Formula	Case	Theory	Remark	Electric quadrupole coupling constant C_Q of the O-17 nucleus [MHz]
low-density amorphous InGaZnO4 (4.75 g/cm³)	O atom (bonded to 3 In; 3.54 Å from the defect) at an O vacancy holding one H (charge +1; as H on metal; the missing O was bonded to 2 In and 1 Zn; nearest metals In at 2.1 Å, Zn at 2.5 Å, In at 2.6 Å, Zn at 2.9 Å and Zn at 3.7 Å)	LAK on r2SCAN geometries	such values missed their lab check; a learned potential made the glass	5.16